With r²SCAN on HSE06 geometries, we obtain for Ca on Hf's site next to Nb on Hf's site in monoclinic HfO2 (space group P21/c) (charge -2, spin 1/2, about C1 symmetry, nucleus: O with 1 Nb at 2.03 Å and 2 Hf at 2.06 to 2.11 Å, 2.03 Å from the atom with the most spin) an atomic spin population (Voronoi partitioning) of 0.035 electrons. Calculations on a nearest-neighbor F_O–v_O pair in tetragonal zirconium silicate (ZrSiO4) (space group No. 141) (charge 0, spin 1/2, about Cs symmetry, nucleus: Zr with 7 O at 2.10 to 2.29 Å, 3.01 Å from the atom with the most spin) with HSE06 (remark: this charge is never the stable one) yield an atomic spin population (Voronoi partitioning) of 0.081 electrons, a s-projected spin magnetization within the atom's PAW sphere of 0.010 electrons, an atomic p spin population ρp (PAW sphere) of 0.001 electrons, a d-orbital spin population in the atom's PAW sphere of 0.048 electrons and a f-orbital spin population in the atom's PAW sphere of 0.001 electrons. Calculations on an As atom (bonded to 1 Al at 2.50 Å, 1 Ga at 2.53 Å, 1 As at 2.54 Å and 1 In at 2.73 Å; 0.0 Å from the defect's centre; 1.1 Å into the In0.5Ga0.5As from the interface) at an As dangling bond (backed by one Al, one Ga and one In) (charge +1; 1.1 Å into the In0.5Ga0.5As from the interface) in a stack of Al2O3 on the As-terminated In0.5Ga0.5As(001) surface with HSE06 ΔSCF (remark: atoms' shifts narrowly missed their lab check; one small model of the interface; the alloy is an ordered stand-in) yield a ΔEB(As 3d) with respect to the mean EB inside the In0.5Ga0.5As without the defect of 0.96 eV. Calculations on a vacuum-separated Hf0.5Zr0.5O2 (001) slab containing 8 cation planes and constructed from the tetragonal structure (space group P42/nmc) (hkl relative to a 3.6 Å × 3.6 Å × 5.2 Å cell, alternating Hf and Zr cation planes, each surface covered with 2 H2O per 26 Å² cell) with LDA on r²SCAN+rVV10 geometries (remark: not checked against measurements) yield a parent bulk phase energy with the monoclinic (P21/c) bulk set to zero of 84.5 meV per cation. With harmonic transition-state theory on RPBE//rev-vdW-DF2, we obtain for *SiCl3F → *SiCl2F + *Cl on the Co/Si-terminated CoSi2(110) facet (remark: the reactant is unbound in this method, so this means little) a log10 of the forward rate constant in s⁻¹ at 200 °C of 4.1, a log10 of the forward rate constant in s⁻¹ at 300 °C of 5.5 and a log10 of the forward rate constant in s⁻¹ at 400 °C of 6.5. Calculations on an O atom (bonded to 2 In and 1 Ga; 1.61 Å from the defect) at an O vacancy (charge +2; the missing O was bonded to 3 In; nearest metals In at 1.8 Å, In at 2.1 Å, In at 2.5 Å, In at 3.3 Å and Ga at 3.3 Å) in amorphous In-Ga oxide (In:Ga = 2:1) with r2SCAN (remark: such values missed their lab check; a learned potential made the glass; includes a lasting rearrangement of the glass) yield a C_Q(¹⁷O) of 4.63 MHz and an asymmetry parameter of the nuclear quadrupole interaction of 0.55. With r²SCAN with HSE06 band edges, we obtain for the point defect As_i in cubic GaAl3P4 (space group No. 215) (ordered alloy, at the chemical-potential limit that minimizes the defect formation energy, μ_As = 0 eV referenced to the element) (remark: a lower state may be missing; the guest may have taken a host atom's site; an unsure finite-size correction; not checked against measurements) a formation energy (charge +4, Fermi level at VBM) of 2.26 eV. Calculations on the reaction O-H* + O-Ta(NtBu)(NEt2)2* → (O)2Ta(NtBu)(NEt2)* + HNEt2 (later ligand exchange; following O-H* + Ta(NtBu)(NEt2)3 → O-Ta(NtBu)(NEt2)2* + HNEt2; the grafted Ta is bonded to one O and two OH of the surface) on hydroxylated α-phase Al2O3(0001) at 15.3 bridging OH per nm² (1.37 nm² surface cell) with rev-vdW-DF2//r²SCAN+rVV10 (remark: r2SCAN+rVV10 missed its lab check on barriers; the path ends above the lowest product, and the step's own rise may be far lower) yield an overall energy barrier including desorption (largest rise from any state to a subsequent one) of 1.79 eV. With HSE06 (partly with r²SCAN force constants) + T-matrix and Boltzmann transport, we obtain for the point defect Nb_Ge in alpha-germanium (charge state +1, Nb relaxed off-center, resembling an interstitial–vacancy pair, free-carrier scattering neglected) (remark: the same calculation in r2SCAN missed its lab check on dopants that give free carriers; rough, as its electronic state depends on the k-points; the force constants are rough) a defect concentration at which κ_latt(300 K) is 10% below its defect-free value of 5.8e+18 cm⁻³ and a defect concentration at which κ_latt(300 K) is 50% below its defect-free value of 9.5e+19 cm⁻³. With HSE06-D3(BJ)//r²SCAN+rVV10 with a CCSD(T) cluster correction, we obtain for the reaction O-H* + BCl3 + NH3 → O-BCl2* + NH3·HCl (first ligand exchange) on SiO2(101) (α-cristobalite, 4.9 single silanols/nm²) (1.63 nm² surface cell) (remark: not checked against measurements) a joint adsorption energy of both molecules before reaction, negative if bound of -1.39 eV and a reaction energy ΔE from non-interacting reactants to adsorbed products, desorption not included of -2.20 eV. Calculations on the band of the rock of CH3 bonded to Si (mixed with the Si-O stretch of OH bonded to Si; the highest in wavenumber of 3 such; 3 modes per cell) at the reacting site after the step O-H* + SiMe3(NMe2) → O-SiMe3* + HNMe2 on (0001)-oriented SiC (4H polytype) with one OH bonded to each uppermost silicon atom (1.0 nm² supercell) with rev-vdW-DF2 (remark: not checked against measurements; an idealized termination; the product may have lower forms) yield an IR intensity per cell with the field normal to the surface of 63 km/mol. Calculations on the reaction Mo(C6H6)(CO)3* → Mo(CO)3* + C6H6* on Mo(110) precovered with 9.1 CO per nm² (1.75 nm² cell) with rev-vdW-DF2 (remark: this method missed its lab check on clean surfaces' barriers; only an estimate, as no saddle converged) yield an Ea from the adsorbed reactant of 5.54 eV and a transition-state energy relative to the gas-phase reactant of 0.77 eV. With HSE06 on r²SCAN geometries, we obtain for an O atom (bonded to 1 In and 2 Ga at 1.88 to 2.07 Å) in amorphous In-Ga oxide (In:Ga = 1:5) (defect-free, quenched sample 8) (remark: such values missed their lab check; a learned potential made the glass) a C_Q(¹⁷O) of 4.22 MHz. With LAK on r²SCAN geometries, we obtain for a Zn atom (bonded to 4 O; 3.86 Å from the defect) at an O vacancy (charge +2; the missing O was bonded to 2 In and 2 Zn; nearest metals Zn at 1.8 Å, In at 2.6 Å, Zn at 2.6 Å, In at 2.7 Å and In at 3.4 Å) in amorphous indium gallium zinc oxide with an atomic ratio of In:Ga:Zn = 2:1:3 (remark: such values missed their lab check; a learned potential made the glass; includes a lasting rearrangement of the glass) a ⁶⁷Zn quadrupole coupling constant (C_Q) of 23.7 MHz. With r2SCAN, we obtain for a free-standing (100) nanofilm (thickness 2.93 nm) of orthorhombic titanium monosilicide (TiSi) (space group No. 62) (36-atomic-layer slab, Ti-terminated on both sides, unrelaxed spacing of 0.86 Å to the subsurface Si layer) (remark: this method missed its lab check on elements' work functions) a Φ of 2.87 eV. With HSE06 on r²SCAN geometries, we obtain for an O atom (bonded to 3 Ga; 3.84 Å from the defect) at an O vacancy (charge 0; the missing O was bonded to 2 Ga and 1 Zn; nearest metals Ga at 1.4 Å, Ga at 1.7 Å, Zn at 2.1 Å, Ga at 3.5 Å and Ga at 3.8 Å) in amorphous Ga-Zn oxide (Ga:Zn = 2:1) (remark: such values missed their lab check; a learned potential made the glass) a C_Q(¹⁷O) of 6.33 MHz.